MgSc4Ag2Zn (R-3m) was studied in BLYP, where its density of states within about 0.4 eV of the Fermi level equals 1.134 states/eV per atom. Within r2SCAN meta-GGA, a Pb dopant on a Ga site in hexagonal SrAg3Ga2 (P6/mmm) (1 in 12) is found to have a substitution energy of 0.56 eV.